DFT results

rev-vdW-DF2//r2SCAN+rVV10 predicts that the reaction GaCl2* + F* → Ga vacancy + GaFCl2(g) at a top Ga atom (originally bonded to 5 F) on amorphous form of GaF3 (1.39 nm² supercell) (remark: not checked against measurements; a state may be metastable; one site of one small amorphous model) has an energy change on desorption of the etch product of 2.19 eV.